Calculated properties

compound & symmetry & theory & result & lab value \\
\hline
CoI2 (cobalt diiodide) & P-4m2 & r2SCAN+rVV10 & formation energy per atom -0.3 eV atom⁻¹ & CoI2 (P-3m1): formation enthalpy -88.7 kJ/mol (298 K) \\
Cr2FeSe4 & C2/m & DFT-r2SCAN & calculated band gap 0.4 eV & - \\